DFT results

Calculations on Y2Ti2O5S2 [#139] with a fit to the RPA's screening (on r²SCAN's bands) yield an inverse screening radius of 1.35 Å⁻¹. With DFT-r2SCAN, we obtain for LaCuTe2 [#14] a heat of formation of -1.19 eV atom⁻¹. With r²SCAN+U, we obtain for Nd2MnPdO6 [P21/c] a heat of formation of -2.57 eV atom⁻¹. With DFT-PBEsol, we obtain for the RuSn4 (131) surface [#68] a γ_surf of 0.78 J m-2.